1. Ni2GeSi in #11: r2SCAN meta-GGA resistivity at 300 K of a square wire 8 nm wide in r2SCAN, with any correction for spin-orbit coupling 18.5 μΩ cm, Drude lifetime of the electrons at 300 K in r2SCAN, with any correction for spin-orbit coupling 17.1 fs, phonon-limited resistivity at 77 K by Ziman's formula in r2SCAN, with any correction for spin-orbit coupling 1.36 μΩ cm, plasma energy in r2SCAN, with any correction for spin-orbit coupling 5.27 eV, rise of the phonon-limited resistivity with temperature at 300 K in r2SCAN, with any correction for spin-orbit coupling 0.377 % per K, ratio of the highest to the lowest resistivity by direction 1.17
2. Ru4Zr3Sc in #166: r2SCAN meta-GGA resistivity at 300 K of a square wire 8 nm wide in r2SCAN, with any correction for spin-orbit coupling 22.3 μΩ cm, Drude lifetime of the electrons at 300 K 43.5 fs, phonon-limited resistivity at 77 K by Ziman's formula in r2SCAN, with any correction for spin-orbit coupling 0.56 μΩ cm, plasma energy in r2SCAN 5.19 eV, rise of the phonon-limited resistivity with temperature at 300 K in r2SCAN, with any correction for spin-orbit coupling 0.370 % per K, ratio of the highest to the lowest resistivity by direction in r2SCAN, with any correction for spin-orbit coupling 1.00
3. Ru2Tc2Nb3ScH in #123, spin-orbit: if heavy: r2SCAN meta-GGA resistivity at 300 K of a square wire 8 nm wide in r2SCAN, with any correction for spin-orbit coupling 42.5 μΩ cm
4. AlCa2Li in #225: r2SCAN meta-GGA resistivity at 300 K of a square wire 8 nm wide in r2SCAN, with any correction for spin-orbit coupling 81.9 μΩ cm, Drude lifetime of the electrons at 300 K in r2SCAN, with any correction for spin-orbit coupling 11.8 fs, phonon-limited resistivity at 77 K by Ziman's formula in r2SCAN, with any correction for spin-orbit coupling 8.44 μΩ cm, plasma energy in r2SCAN, with any correction for spin-orbit coupling 2.73 eV, rise of the phonon-limited resistivity with temperature at 300 K in r2SCAN, with any correction for spin-orbit coupling 0.364 % per K, ratio of the highest to the lowest resistivity by direction in r2SCAN, with any correction for spin-orbit coupling 1.00
5. Al5Sc2Li in #139, spin-orbit: if heavy: r2SCAN meta-GGA resistivity at 300 K of a square wire 8 nm wide in r2SCAN, with any correction for spin-orbit coupling 28.2 μΩ cm, product of density and phonon-limited resistivity at 300 K 35.0 μΩ cm g/cm³
6. Rb5O in P4/mbm, spin-orbit: if heavy: r2SCAN meta-GGA resistivity at 300 K of a square wire 8 nm wide in r2SCAN, with any correction for spin-orbit coupling 28.5 μΩ cm
7. NbZrB2S in #156, spin-orbit: if heavy: r2SCAN meta-GGA resistivity at 300 K of a square wire 8 nm wide in r2SCAN, with any correction for spin-orbit coupling 29.8 μΩ cm
8. MoSi2-type PdZr2, spin-orbit: if heavy: r2SCAN meta-GGA resistivity at 300 K of a square wire 8 nm wide in r2SCAN, with any correction for spin-orbit coupling 35.9 μΩ cm
9. Ga5Zn3La2 in #115, spin-orbit: if heavy: r2SCAN meta-GGA resistivity at 300 K of a square wire 8 nm wide in r2SCAN, with any correction for spin-orbit coupling 47.0 μΩ cm
10. YCa2N2 in #164, spin-orbit: if heavy: r2SCAN meta-GGA resistivity at 300 K of a square wire 8 nm wide in r2SCAN, with any correction for spin-orbit coupling 27.7 μΩ cm
11. LaY2Al9 in R-3m: r2SCAN meta-GGA resistivity at 300 K of a square wire 8 nm wide in r2SCAN, with any correction for spin-orbit coupling 53.9 μΩ cm, Drude lifetime of the electrons at 300 K in r2SCAN, with any correction for spin-orbit coupling 11.8 fs, phonon-limited resistivity at 77 K by Ziman's formula in r2SCAN, with any correction for spin-orbit coupling 4.64 μΩ cm, plasma energy in r2SCAN, with any correction for spin-orbit coupling 3.52 eV, rise of the phonon-limited resistivity with temperature at 300 K in r2SCAN, with any correction for spin-orbit coupling 0.377 % per K, ratio of the highest to the lowest resistivity by direction in r2SCAN, with any correction for spin-orbit coupling 1.33
12. BaC7 in #65, spin-orbit: if heavy: r2SCAN meta-GGA resistivity at 300 K of a square wire 8 nm wide in r2SCAN, with any correction for spin-orbit coupling 21.3 μΩ cm
13. Be16Pd4MgLi3 in #215, spin-orbit: if heavy: r2SCAN meta-GGA resistivity at 300 K of a square wire 8 nm wide in r2SCAN, with any correction for spin-orbit coupling 30.0 μΩ cm
14. Ru4NdLa4As2P2O6 in #139, spin-orbit: if heavy: r2SCAN meta-GGA resistivity at 300 K of a square wire 8 nm wide in r2SCAN, with any correction for spin-orbit coupling 40.0 μΩ cm
15. AlFe5Si4 in #123: r2SCAN meta-GGA resistivity at 300 K of a square wire 8 nm wide in r2SCAN, with any correction for spin-orbit coupling 15.5 μΩ cm, Drude lifetime of the electrons at 300 K in r2SCAN, with any correction for spin-orbit coupling 65.5 fs, phonon-limited resistivity at 77 K by Ziman's formula in r2SCAN, with any correction for spin-orbit coupling 0.33 μΩ cm, plasma energy in r2SCAN, with any correction for spin-orbit coupling 4.11 eV, rise of the phonon-limited resistivity with temperature at 300 K in r2SCAN, with any correction for spin-orbit coupling 0.445 % per K, ratio of the highest to the lowest resistivity by direction in r2SCAN, with any correction for spin-orbit coupling 1.74
16. Ti3AlC2 in P63/mmc, spin-orbit: if heavy: r2SCAN meta-GGA resistivity at 300 K of a square wire 8 nm wide in r2SCAN, with any correction for spin-orbit coupling 23.9 μΩ cm
17. Ga3CuSr in #107, spin-orbit: if heavy: r2SCAN meta-GGA resistivity at 300 K of a square wire 8 nm wide in r2SCAN, with any correction for spin-orbit coupling 24.2 μΩ cm
18. Mg2NiBeGe2 in P-4m2, spin-orbit: if heavy: r2SCAN meta-GGA resistivity at 300 K of a square wire 8 nm wide in r2SCAN, with any correction for spin-orbit coupling 25.0 μΩ cm
19. TiSiAs in #129, spin-orbit: if heavy: r2SCAN meta-GGA resistivity at 300 K of a square wire 8 nm wide in r2SCAN, with any correction for spin-orbit coupling 31.8 μΩ cm
20. Al2Zn10La in #69: r2SCAN meta-GGA resistivity at 300 K of a square wire 8 nm wide in r2SCAN, with any correction for spin-orbit coupling 27.5 μΩ cm, Drude lifetime of the electrons at 300 K in r2SCAN, with any correction for spin-orbit coupling 9.3 fs, phonon-limited resistivity at 77 K by Ziman's formula 3.96 μΩ cm, plasma energy in r2SCAN, with any correction for spin-orbit coupling 5.01 eV, rise of the phonon-limited resistivity with temperature at 300 K in r2SCAN, with any correction for spin-orbit coupling 0.353 % per K, ratio of the highest to the lowest resistivity by direction in r2SCAN, with any correction for spin-orbit coupling 1.51
21. Be9Co2B in #160, spin-orbit: if heavy: r2SCAN meta-GGA resistivity at 300 K of a square wire 8 nm wide in r2SCAN, with any correction for spin-orbit coupling 41.8 μΩ cm
22. Ca3N in #167, spin-orbit: if heavy: r2SCAN meta-GGA resistivity at 300 K of a square wire 8 nm wide in r2SCAN, with any correction for spin-orbit coupling 18.1 μΩ cm
23. Sc3B4O in R-3m, spin-orbit: if heavy: r2SCAN meta-GGA resistivity at 300 K of a square wire 8 nm wide in r2SCAN, with any correction for spin-orbit coupling 35.1 μΩ cm
24. NiCoSi4 in #123: r2SCAN meta-GGA resistivity at 300 K of a square wire 8 nm wide in r2SCAN, with any correction for spin-orbit coupling 23.4 μΩ cm, Drude lifetime of the electrons at 300 K in r2SCAN, with any correction for spin-orbit coupling 22.6 fs, phonon-limited resistivity at 77 K by Ziman's formula in r2SCAN, with any correction for spin-orbit coupling 0.50 μΩ cm, plasma energy in r2SCAN, with any correction for spin-orbit coupling 5.85 eV, rise of the phonon-limited resistivity with temperature at 300 K in r2SCAN, with any correction for spin-orbit coupling 0.429 % per K, ratio of the highest to the lowest resistivity by direction in r2SCAN, with any correction for spin-orbit coupling 1.14